At the ωB97X-D3(BJ) level, gaseous SnMe2 (name: dimethyltin) shows a zero-point energy of 1.908 eV.

At the RPBE//rev-vdW-DF2 level, an adlayer of atomic O on Si-terminated tetragonal WSi2(112) (1.24 nm² cell) (remark: not checked against measurements; the surface itself rearranges; lies above a mixture of thinner and denser layers in rev-vdW-DF2) shows a mean formation energy per adsorbate at 7.2 per nm², against O$_2$(g) of -3.04 eV and a mean formation energy per adsorbate at 9.6 per nm², against O$_2$(g) of -3.20 eV.

According to hybrid DFT (HSE06), an O vacancy near the interface of amorphous Al2O3 on bixbyite In2O3(001) (4.7 Å into the bixbyite In2O3 from interface 1) (remark: one site in one model; this method missed its lab check) has an ε(+2/+1) above E$_V$ of bixbyite In$_2$O$_3$ of 2.60 eV.

At the PBE0-D3(BJ)//ωB97X-D3(BJ) level, the gas-phase dissociative electron attachment e⁻ + ZrCpF2 → ZrCpF⁻ + F (remark: not checked against measurements; a ground state's spin is unsure) shows a 0 K thermochemical threshold energy of 5.89 eV.

At the LAK on r2SCAN geometries level, an O atom (bonded to 4 In; 3.47 Å from the defect) at interstitial H (charge +1; as a hydroxyl; nearest metals Zn at 2.2 Å, Zn at 2.5 Å, Zn at 2.5 Å, In at 2.7 Å and Zn at 3.1 Å) in amorphous oxide with a metal composition of In:Ga:Zn = 1:1:2 (remark: such values missed their lab check; a learned potential made the glass) shows a ¹⁷O quadrupole coupling C_Q (eQV_zz/h) of 1.85 MHz.

At the scalar-relativistic r2SCAN level, an isolated system of one neutral vanadium atom and one neutral germanium atom (lowest state found, E$_{int}$/V$_{nn}$, with V$_{nn}$ the nuclear repulsion energy) (remark: not checked against measurements; r2SCAN's free V atom has a configuration that isn't the lowest in CCSD(T)) shows a screening function at an interatomic distance of 1.5 Å of 0.00128, a screening function at an interatomic distance of 1.6 Å of 0.000739, a screening function at an interatomic distance of 1.8 Å of 7.77e-05, a screening function at an interatomic distance of 2 Å of -0.000238 and a screening function at an interatomic distance of 2.2 Å of -0.000379.

According to DFT (r2SCAN), amorphous indium zinc oxide (1:3 In:Zn) with one O replaced by N (charge -1, as a nitride ion, with N bonded to Zn at 1.91 Å, Zn at 1.92 Å, Zn at 1.96 Å, In at 2.05 Å) (remark: a learned potential made the glass) has a highest defect-mode frequency in the harmonic, fixed-host approximation of 716 cm⁻¹ and a Bader effective charge of that N of -1.46 e.

According to rev-vdW-DF2, the reaction (Cp)* → cyclo[CCHCHCHCH]* + H* on Si-terminated C49-TiSi2(021) (axes a < c < b) has a length of the breaking C-H bond in the transition state of 1.65 Å, a magnitude of the imaginary vibrational wavenumber at the saddle point, slab kept rigid of 912 cm⁻¹, a net atomic Bader charges summed over the adsorbate in the transition state of -1.12 e and a zero-point energy correction to the forward activation energy of -0.18 eV.

According to scalar-relativistic r2SCAN, an isolated system of one neutral vanadium atom and one neutral strontium atom (for the lowest-energy unrestricted determinant found) has a total spin squared ⟨S²⟩ at an interatomic distance of 2 Å of 8.98, a total spin squared ⟨S²⟩ at an interatomic distance of 2.2 Å of 9.15, a total spin squared ⟨S²⟩ at an interatomic distance of 2.4 Å of 9.24 and a total spin squared ⟨S²⟩ at an interatomic distance of 2.6 Å of 9.30.

According to RPBE on r2SCAN+rVV10 geometries, an MFM capacitor at V = 0 (film: Pca21 Hf$_{0.5}$Zr$_{0.5}$O$_2$ (001), both electrodes: Mo (110)) (thickness 8 cation layers, ordered alloy, bcc-Mo strained to the film's in-plane lattice, single domain, abrupt interfaces, cubic fluorite as the polarization reference, top interface enriched by 1/2 F per outermost cation, polarization pointing up) (remark: not checked against measurements) has an internal electric field along the film normal (positive along the polarization) of 0.5 MV/cm.

At the CCSD(T)//ωB97X-D3(BJ) level, dissociative ionization of gaseous WO$_2$(OH) into WO(OH) + O⁺ + 2 e⁻ by electron impact (remark: not checked against measurements; a large triples correction) shows a 0 K thermochemical threshold energy of 20.71 eV.

At the r2SCAN+rVV10//rev-vdW-DF2 level, SiH$_2$SiH$_2$ adsorbate on IrSi(011) with Si termination, indexed with axes b < a < c (remark: the same calculation in rev-vdW-DF2 missed its lab check; an adsorbate has partly split; a pose with a barely broken bond is lower; some starts fell apart, so it may be short-lived) shows a ΔE$_f$ [SiH$_4$(g)/H$_2$(g) reference] of -2.07 eV.

At the ωB97X-D3(BJ) level, gaseous Te(OEt)2 (name: diethoxotellurium) shows a centre-to-ligand Te–O distance of 1.938 Å and an angle O-Te-O of 101 deg.

According to RPBE//r2SCAN+rVV10, α-quartz SiO$_2$(0001) terminated by 9.7 geminal silanols per nm², after OH → Cl exchange of 0.7 per nm² (1.44 nm² surface cell) has a vacuum level shift relative to the unmodified surface, referenced to the electrostatic potential deep in the slab of 0.00 eV.

At the HSE06 ΔSCF on r2SCAN geometries level, an O atom (neighbours Ga at 1.84 Å (which has 4 O), In at 2.15 Å (5 O), In at 2.16 Å (6 O); 3.11 Å from the defect) at an O vacancy holding one H (charge -1; as H on metal; the missing O was bonded to 2 In and 1 Ga; nearest metals Ga at 1.5 Å, In at 1.7 Å, In at 2.3 Å, Ga at 3.8 Å and In at 3.9 Å) in amorphous oxide with a metal composition of In:Ga:Zn = 2:1:1 (remark: not checked against measurements; a learned potential made the glass; metals trap two of the electrons, and in HSE06 such forms are almost never as stable as charge +1; without the cell's charged background, about 0.2 eV higher per unit of positive charge) shows a ΔBE(O 1s) relative to the O mean in the defect-free film of -0.23 eV.

At the RPBE on rescaled rev-vdW-DF2 geometries level, the N_Cu defect 1.0 Å beneath the Al-terminated (001) surface of θ-CuAl$_2$ (N does not stay on-site when relaxed) (remark: the same calculation in rev-vdW-DF2 missed its lab check on pure metals; metastable, as a structure with a displaced host atom lies lower) shows an energy change on replacing one copper atom with nitrogen drawn from gaseous NH$_3$ less 3/2 H$_2$, the removed atom going to solid copper of 0.64 eV.

At the harmonic transition-state theory on optB88-vdW//rev-vdW-DF2 level, Si$_2$H$_6$* ⟶ SiH$_3$SiH$_2$* + H* at the Si-terminated (011) facet of PtSi (lattice constants b < a < c) (remark: the same calculation in rev-vdW-DF2 missed its lab check on barriers) shows a decadic logarithm of the forward rate coefficient in s⁻¹ at 200 °C of 9.0, a decadic logarithm of the forward rate coefficient in s⁻¹ at 300 °C of 9.5, a decadic logarithm of the forward rate coefficient in s⁻¹ at 400 °C of 9.8, a log10 of the reverse reaction rate per site in s⁻¹ at unit coverages and 300 °C of -1.0 and a log10 γ at 300 °C, γ = reaction probability per gas-surface collision of -1.8.

According to PBEsol ΔSCF on r2SCAN+rVV10 geometries, an O atom (in CHO2; bonded to C, and to Al and Ru of the surface) of reacted HCOOH (split into CHO2 (on Al and Ru) and H (on Ru)) on clean (110) surface of RuAl (adsorption density 1.00 nm⁻²) (remark: not checked against measurements; other products may be lower) has a BE(O 1s) + Φ(adsorbate-free surface) − BE(O 1s, O bonded to C in HCOOH gas) of -2.71 eV.

At the PBEsol on HSE06 geometries level, a nitrogen–gallium divacancy (VN–VGa) in wurtzite gallium nitride (space group P6$_3$mc, No. 186) (charge +3, spin 3/2, about Cs symmetry, nucleus: Ga with 4 N at 1.94 to 1.95 Å, 3.51 Å from the atom with the most spin, mean of 2 alike) (remark: a state with opposed spins is lower; the ground state is unsure; the isotropic part lacks core polarization) shows an isotropic hf interaction constant a of ⁶⁹Ga of -5.50 MHz and a Ga-69 dipolar hyperfine constant A$_{dip}$ (A∥ = A$_{iso}$ + 2A_dip) of 0.19 MHz.

At the r2SCAN+rVV10 level, a free-standing (010) slab of polar orthorhombic (Pca21) Hf$_{0.5}$Zr$_{0.5}$O$_2$ with 6 cation layers (c-axis polarization, alternating hafnium and zirconium planes, H$_2$O uptake of 2 per 27 Å² per side) (remark: not checked against measurements) shows an avg. bond length of surface O (CN = 4) of 2.17 Å, a mean Bader charge of 4-coordinate oxygen at the surface of -1.34 e, a mean metal–ligand bond length of surface OH species attached to 1 metal centre of 2.01 Å, a mean Bader charge q$_B$ of surface OH ligands bound to 1 metal centre of -0.66 e, an average bond length of surface OH bridging 2 metal atoms of 2.16 Å and an average Bader charge per surface OH group with 2 cation neighbors of -0.68 e.

According to HSE06 on r2SCAN+rVV10 geometries, polar orthorhombic (Pca21) Hf$_{0.5}$Zr$_{0.5}$O$_2$ with Co on 3.12% of the cation sites and compensating vacancies on 1.56% of the O sites (fully relaxed at zero stress, one Zr$_{16}$Hf$_{15}$CoO$_{63}$ special quasirandom structure, uniform switching path that exchanges the polar and spacer layers) has a theoretical band gap E$_g$ (at the transition state) of 4.56 eV.

According to DFT (r2SCAN), an O atom (bonded to 3 In at 2.06 to 2.09 Å) (the higher in coupling of 2 such) in amorphous oxide with a metal composition of In:Ga:Zn = 4:1:1 (quenched structure 1, no defects) (remark: such values missed their lab check; a learned potential made the glass) has a ¹⁷O quadrupole coupling C_Q (eQV_zz/h) of 5.48 MHz and an EFG asymmetry parameter η of 0.17.

According to LAK on r2SCAN geometries, an O atom (bonded to 3 In at 2.04 to 2.16 Å) in underdense amorphous InGaZnO$_4$ of density 5.53 g/cm³ (quenched structure 7, no defects) (remark: such values missed their lab check; a learned potential made the glass) has a ¹⁷O quadrupole coupling C_Q (eQV_zz/h) of 3.11 MHz.

At the r2SCAN molecular dynamics level, the recoil ejection of SiH from the surface of Si(111), with one H on each top Si atom, then modified (added H: 1.7 per nm²) (T = 0 K, supercell area 1.15 nm², one trajectory following a 9.896 eV outward normal recoil of the whole SiH species, with its Si atom 1.50 Å deeper than the topmost atom and 3 Si–Si bonds to the surface) shows a PE gain (t = 6.73 fs) of 0.79 eV, a PE gain (t = 13.92 fs) of 2.71 eV, a PE gain (t = 22.43 fs) of 4.98 eV, a PE gain (t = 33.52 fs) of 7.14 eV, a PE gain (t = 47.79 fs) of 7.71 eV and a PE gain (t = 70.28 fs) of 8.47 eV.

At the DFT (r2SCAN) level, an O atom (bonded to 1 In and 3 Zn; 3.00 Å from the defect) at an O vacancy holding one H (charge -1; as H on metal; the missing O was bonded to 1 In, 1 Ga and 1 Zn; nearest metals Ga at 1.8 Å, Zn at 2.1 Å, In at 2.7 Å, In at 3.0 Å and Zn at 3.0 Å) in amorphous In-Ga-Zn oxide (In:Ga:Zn = 5:1:6) (remark: such values missed their lab check; a learned potential made the glass; it may ionize in a larger cell; metals trap two of the electrons, and in HSE06 such forms are almost never as stable as charge +1; includes a lasting rearrangement of the glass) shows a ¹⁷O quadrupole coupling C_Q (eQV_zz/h) of 1.53 MHz and an EFG asymmetry parameter η of 0.40.

At the DFT (LDA) level, tetragonal (P42/nmc) Hf0.5Zr0.5O2 with Si on 6.25% of the cation sites (clamped to the polar phase's (111) plane at +2% biaxial strain, in its own lowest orientation, one quasi-random Hf15Zr15Si2O64 cell) (remark: not checked against measurements; the tetragonal cell is distorted, and is tetragonal only on average) shows a direction-averaged optical permittivity of 5.19.

According to BEEF-vdW on rev-vdW-DF2 geometries, an ordered monolayer of the alkyne C8H6 (R-C≡CH → RCC* + ½ H2, R = phenyl) on clean W(110) single-crystal surface (4.04 molecules per square nanometre, with 2 in the computational cell) (remark: this kind of calculation missed its lab check; such changes were mostly too negative) has a WF shift vs. uncoated substrate of -0.95 eV.

According to transition-state theory with Eckart tunneling on PW6B95-D3(BJ)//ωB97X-D3(BJ), the homogeneous gas-phase protolytic reaction between SiHCl$_3$ and HCOOH producing SiHCl$_2$OCHO and HCl (remark: the same calculation in ωB97M-V missed its lab check on rates) has a log10 of the high-pressure-limit rate constant (cm³ molecule⁻¹ s⁻¹) at 100 °C of -24.4, a log10 of the high-pressure-limit rate constant (cm³ molecule⁻¹ s⁻¹) at 200 °C of -22.4, a log10 of the high-pressure-limit rate constant (cm³ molecule⁻¹ s⁻¹) at 300 °C of -21.0 and a log10 of the high-pressure-limit rate constant (cm³ molecule⁻¹ s⁻¹) at 400 °C of -20.1.

At the r2SCAN+rVV10 level, w-Al$_{0.83}$Sc$_{0.17}$N:La with La at 16.7% of cation sites (stress-free, Al$_{32}$Sc$_8$La$_8$N$_{48}$ SQS supercell, one configuration) shows a mean Born effective charge of nitrogen at right angles to the c axis of -2.94 e and a Z*$_{33}$(N), mean, with axis 3 along c of -3.01 e.

At the detailed balance with unit sticking on rev-vdW-DF2 level, adsorbed CH$_3$C(CH$_2$)CH$_3$ on the Al-terminated γ-TiAl(110) surface (remark: this method missed its lab check on binding energies) shows a lg(k$_{des}$/s⁻¹) at T = 200 °C of 10.9, a lg(k$_{des}$/s⁻¹) at T = 300 °C of 11.6 and a lg(k$_{des}$/s⁻¹) at T = 400 °C of 12.2.

According to scalar-relativistic PBE0, an isolated system of one neutral potassium atom and one neutral xenon atom (lowest state found, head-on (180° c.m. scattering), c.m. energies) (remark: not checked against measurements) has a minimum internuclear distance at a collision energy of 1 eV of 2.703 Å, a minimum internuclear distance at a collision energy of 3 eV of 2.349 Å, a minimum internuclear distance at a collision energy of 10 eV of 1.953 Å, a minimum internuclear distance at a collision energy of 30 eV of 1.580 Å, a minimum internuclear distance at a collision energy of 100 eV of 1.192 Å and a minimum internuclear distance at a collision energy of 300 eV of 0.879 Å.

According to transition-state theory on HSE06-D3(BJ)//r2SCAN+rVV10, the etch step (*Ge)(*GeH)(*Si)Si(OH) + H2O(g) + H2O(g) → (*Ge)(*Si)Si(OH)2 + *GeH2 + H2O(g) (H2O breaking the Si-Ge dimer bond, with a second H2O as the proton's relay) on Si0.5Ge0.5(100), with OH on each dimer's Si and H on its Ge, on alternate sides of the row (at the Si that starts bonded to O at 1.66, Si at 2.36, Ge at 2.40 and Ge at 2.46 Å, whose 2.46 Å bond breaks, 1.22 nm² cell) (remark: r2SCAN+rVV10 missed its lab check on barriers; a higher saddle may lie on the way; one random arrangement of the alloy) has a common logarithm of the rate coefficient in s⁻¹ for crossing the barrier from the adsorbed state at 25 °C of -6.6, a common logarithm of the rate coefficient in s⁻¹ for crossing the barrier from the adsorbed state at 250 °C of 0.7 and a common logarithm of the rate coefficient in s⁻¹ for crossing the barrier from the adsorbed state at 600 °C of 4.5.